Calculated properties

second transition state in the aqueous oxidation of the Ge-Ge bond of Ge(GeH3)(OH)2-GeH3 (a cluster model of germanium) by HOCl, 3 further explicit waters, etchant at 1 mol/L, multistep oxidation; at this point: Ge-O forms, Ge-Ge breaks and O-Cl breaks
functional: ωB97M-V/SMD//B3LYP-D4
Ge-Ge Wiberg bond order (bond to the leaving group): 0.62
intrinsic atomic orbital charge on the central Ge: 1.02 e
intrinsic atomic orbital charge on the leaving Ge: 0.36 e

transition state in the aqueous oxidation of the Ge-Ge bond of GeH(GeH3)(SiH3)-GeH3 (a cluster model of SiGe) by H2O2, 3 further explicit waters, etchant at 1 mol/L, one-step oxidation; at this point: 2 Ge-O bonds form, Ge-Ge breaks, O-O breaks and H transfer
functional: ωB97M-V/SMD//B3LYP-D4
remark: probably too high, as this functional overestimates saddles with a long O-O bond
Ge-Ge Wiberg bond order (bond to the leaving group): 0.65
intrinsic atomic orbital charge on the central Ge: 0.05 e
intrinsic atomic orbital charge on the leaving Ge: 0.43 e
Ge-O Wiberg bond order (forming bond): 0.22